Computed values

- sillenite-type TiBi12O20: r2SCAN+rVV10 calculated direct band gap 3.18 eV
- goslarite (ZnSO4·7H2O): BEEF-vdW isotropic shear modulus 10.1 GPa, isotropic Young's modulus 26.5 GPa, polycrystalline Poisson's ratio ν 0.308, elastic constant C11 34.6 GPa, elastic constant C12 18.8 GPa, elastic constant C13 17.8 GPa
- CdYCsSe3 (Cmcm, No. 63): DFT-r2SCAN enthalpy of formation -1.6 eV per atom
- cadmium thiogallate (CdGa2S4): B3LYP enthalpy of formation -0.8 eV per atom